First-principles data

Calculations on a free pair of neutral neon and tungsten atoms (lowest electronic state found, head-on collision, vs. center-of-mass energy) with scalar-relativistic PBE0 (remark: not checked against measurements; lacks spin-orbit coupling, which matters here) yield an internuclear separation at closest approach for E = 1 eV of 2.163 angstrom, an internuclear separation at closest approach for E = 3 eV of 1.781 angstrom, an internuclear separation at closest approach for E = 10 eV of 1.474 angstrom, an internuclear separation at closest approach for E = 30 eV of 1.225 angstrom, an internuclear separation at closest approach for E = 100 eV of 0.942 angstrom and an internuclear separation at closest approach for E = 300 eV of 0.718 angstrom.
Calculations on a free pair of neutral phosphorus and gold atoms (lowest electronic state found, head-on collision, vs. center-of-mass energy) with scalar-relativistic PBE0 (remark: not checked against measurements) yield an internuclear separation at closest approach for E = 1 eV of 1.733 angstrom, an internuclear separation at closest approach for E = 3 eV of 1.659 angstrom, an internuclear separation at closest approach for E = 10 eV of 1.505 angstrom, an internuclear separation at closest approach for E = 30 eV of 1.304 angstrom, an internuclear separation at closest approach for E = 100 eV of 1.055 angstrom and an internuclear separation at closest approach for E = 300 eV of 0.828 angstrom.
With scalar-relativistic MP2, we obtain for a free pair of neutral silver and tellurium atoms (lowest electronic state found, head-on collision, vs. center-of-mass energy) (remark: not checked against measurements) an internuclear separation at closest approach for E = 1 eV of 1.975 angstrom, an internuclear separation at closest approach for E = 3 eV of 1.882 angstrom, an internuclear separation at closest approach for E = 10 eV of 1.703 angstrom, an internuclear separation at closest approach for E = 30 eV of 1.487 angstrom, an internuclear separation at closest approach for E = 100 eV of 1.226 angstrom and an internuclear separation at closest approach for E = 300 eV of 0.983 angstrom.
Calculations on a free pair of neutral beryllium and indium atoms (lowest electronic state found, head-on collision, vs. center-of-mass energy) with scalar-relativistic MP2 (remark: not checked against measurements) yield an internuclear separation at closest approach for E = 1000 eV of 0.3658 angstrom and an internuclear separation at closest approach for E = 3000 eV of 0.228 angstrom.
Calculations on a free pair of neutral magnesium and calcium atoms (lowest electronic state found, head-on collision, vs. center-of-mass energy) with scalar-relativistic r²SCAN (remark: not checked against measurements) yield an internuclear separation at closest approach for E = 1000 eV of 0.4176 angstrom and an internuclear separation at closest approach for E = 3000 eV of 0.2555 angstrom.
Calculations on a free pair of neutral potassium and barium atoms (lowest electronic state found, head-on collision, vs. center-of-mass energy) with scalar-relativistic r²SCAN (remark: not checked against measurements) yield an internuclear separation at closest approach for E = 1 eV of 2.738 angstrom, an internuclear separation at closest approach for E = 3 eV of 2.326 angstrom, an internuclear separation at closest approach for E = 10 eV of 1.914 angstrom, an internuclear separation at closest approach for E = 30 eV of 1.548 angstrom, an internuclear separation at closest approach for E = 100 eV of 1.178 angstrom and an internuclear separation at closest approach for E = 300 eV of 0.876 angstrom.
Calculations on a free pair of neutral gallium and rhenium atoms (lowest electronic state found, head-on collision, vs. center-of-mass energy) with scalar-relativistic Hartree-Fock (remark: not checked against measurements; lacks spin-orbit coupling, which matters here) yield an internuclear separation at closest approach for E = 3 eV of 1.969 angstrom, an internuclear separation at closest approach for E = 10 eV of 1.685 angstrom, an internuclear separation at closest approach for E = 30 eV of 1.420 angstrom and an internuclear separation at closest approach for E = 100 eV of 1.130 angstrom.
With scalar-relativistic ωB97M-V, we obtain for a free pair of neutral magnesium and barium atoms (lowest electronic state found, head-on collision, vs. center-of-mass energy) (remark: not checked against measurements) an internuclear separation at closest approach for E = 1000 eV of 0.541 angstrom and an internuclear separation at closest approach for E = 3000 eV of 0.3623 angstrom.